Formula & Method & Remark & Result \\
\hline
monolayer GeS on NiSi2(111) & r2SCAN+rVV10 with HSE06 band edges & the sheet didn't stay whole; this method failed a lab check: a barrier's change between two contacts, against spectra & φ$_{Bn}$ 1.28 eV; φ$_{Bp}$ 1.12 eV \\
Fm-3m Pt(100) on Pnma BeAl2O4(100) & r2SCAN+rVV10 with HSE06 band edges & this method failed a lab check: a barrier's change between two metals on one substrate & φ$_{Bn}$ 5.65 eV; φ$_{Bp}$ 2.75 eV \\
Fd-3m PrMg2(110) on P4/mmm NbRu(101) & r2SCAN+rVV10 & - & work of separation per unit area 2.85 J/m²; minimum interfacial distance 2.64 Å; work function of PrMg$_2$ minus that of NbRu -0.904 eV \\
Ag(100)/BaO(100) stack, fit 2 & r2SCAN+rVV10 with HSE06 band edges & this method failed a lab check: a barrier's change between two metals on one substrate & φ$_{Bn}$ 1.22 eV; φ$_{Bp}$ 2.01 eV \\
bcc W(110)/NdCd(110) stack & r2SCAN+rVV10 & - & work of separation per unit area 3.06 J/m²; minimum interfacial distance 2.83 Å; work function of W minus that of NdCd 1.43 eV \\
VRh$_3$(111)/Ta$_2$AlC(0001) stack & r2SCAN+rVV10 & - & work of separation per unit area 6.05 J/m²; minimum interfacial distance 2.53 Å; work function of VRh$_3$ minus that of Ta$_2$AlC 0.0293 eV \\
In$_{0.125}$Al$_{0.875}$P$_{0.1875}$Sb$_{0.8125}$/AlGaSb (Al content 81.25%) on a (110) Al$_{0.8125}$Ga$_{0.1875}$Sb substrate & HSE06 with spin–orbit coupling & - & conduction-band edge of Al$_{0.8125}$Ga$_{0.1875}$Sb above that of In$_{0.125}$Al$_{0.875}$P$_{0.1875}$Sb$_{0.8125}$ 0.172 eV; valence-band edge of In$_{0.125}$Al$_{0.875}$P$_{0.1875}$Sb$_{0.8125}$ above that of Al$_{0.8125}$Ga$_{0.1875}$Sb -0.120 eV; calculated E$_g$(In$_{0.125}$Al$_{0.875}$P$_{0.1875}$Sb$_{0.8125}$) 1.39 eV; calculated E$_g$(Al$_{0.8125}$Ga$_{0.1875}$Sb) 1.44 eV \\
Pnma BaSi2O5(100) on Pmn21 Cu2CdSiSe4(010) & r2SCAN+rVV10 & - & work of separation per unit area 0.228 J/m²; minimum interfacial distance 3.29 Å; interfacial dipole -0.0182 eV \\
Ar(111)/SiC$_2$N$_4$(111) stack & r2SCAN+rVV10 & - & minimum interfacial distance 3.29 Å \\
CdF$_2$(111) on Na$_3$PaF$_8$(112) & r2SCAN+rVV10 with HSE06 band edges & - & valence-band edge of CdF$_2$ above that of Na$_3$PaF$_8$ 0.592 eV; conduction-band edge of CdF$_2$ above that of Na$_3$PaF$_8$ -0.491 eV \\
BaF$_2$(110)/Ti(0001) interface & r2SCAN+rVV10 & - & interfacial separation 2.25 Å \\
HoMg(100)/AgAlTe$_2$(101) stack & r2SCAN+rVV10 & - & minimum interfacial distance 2.87 Å; interfacial dipole -0.923 eV \\